| formula | symmetry | theory | result |
|---|---|---|---|
| Ba4AgZr3O12 | Im-3m | r²SCAN | absorption cross section per unit volume of a small sphere in water from 400 to 700 nm 10 μm²/μm³; absorption cross section per unit volume of a small sphere in water from 700 to 1350 nm 17 μm²/μm³ |
| Ba2 O9 Ti5 | Pmm2 | r²SCAN+U | band-gap shift per unit pressure -3.1 meV/GPa; computed band-gap deformation potential dE_g/d ln V 0.52 eV; computed dE_g^dir/d ln V 1.92 eV; volume dependence of the magnetic moment, ∂ln m/∂ln V 1.93; B 165 GPa |
| YCu2Ga5 | Immm | r²SCAN | ε2^inter(0.5 eV) 60; ε2^inter(0.75 eV) 47; ε2^inter(1 eV) 51; ε2^inter(1.25 eV) 47; ε2^inter(1.5 eV) 43; ε2^inter(2 eV) 40 |
| Ca2 O6 Rh1 Sc1 | P21/c | r²SCAN | Fermi-level density of states 0.35 per eV per atom |
| Ba2VF8 | C2/m | r²SCAN+U | conduction-band density-of-states effective mass 10 m_e; conduction-band effective DOS at 300 K 8.5e+20 per cm³; separation between the lowest conduction band and the next one of the same spin 0.00 eV; absolute energy difference between the majority- and minority-spin conduction band edges 0.74 eV; hole eff. mass 14 m_e; hole density-of-states effective mass 7.3 m_e |
| Al1 B4 Sc1 | Pbam | r²SCAN | L* value 73; CIELAB a* (+ red, − green) 2; yellowness (b*) 2; CIELAB chroma 3 |
| Rb3PbCe2S6 | C2/m | r²SCAN+rVV10 | orbital-resolved DOS at EF for Pb 6s (eV⁻¹ per Pb atom) 0.00; orbital-resolved DOS at EF for Pb 6p (eV⁻¹ per Pb atom) 0.005; orbital-resolved DOS at EF for Ce 5d (eV⁻¹ per Ce atom) 0.003; orbital-resolved DOS at EF for Ce 4f (eV⁻¹ per Ce atom) 5.37; orbital-resolved DOS at EF for S 3p (eV⁻¹ per S atom) 0.004 |
| Cr1 O4 S1 | Cmcm | r²SCAN+U | ΔE_hull 150 meV atom⁻¹; ρ 3.40 g/cm3 |
| Br4 Na1 Nb1 O1 | C2 | r²SCAN+rVV10 | mean Bader atomic volume of sodium 10.5 Å^3; mean Bader atomic volume of niobium 11.1 Å^3; mean Bader atomic volume of oxygen 14.7 Å^3; mean Bader atomic volume of bromine 36.0 Å^3 |
| As1 Au1 Ba4 O1 | Cmcm | r²SCAN+rVV10 | volume dependence of the magnetic moment, ∂ln m/∂ln V 1.56; B 39.9 GPa |
| C8H34Al2N6O16P4 | P-1 | r²SCAN+rVV10 | elastic stiffness C45 -0.9 GPa; elastic stiffness C46 -3.0 GPa; elastic stiffness C56 0.2 GPa |
| Br4 I2 Ir1 Tl2 | C2/m | HSE | maximum absolute local magnetic moment on I (atomic-sphere integration) 0.23 μB |